When Sr2HfTiO6 in I4/m is calculated with PBEsol+U (remark: doubtful: it includes the strain energy of another functional's geometry), the energy of mixing from SrHfO3 and SrTiO3 in the I4/mcm structure is 4.303 meV/atom.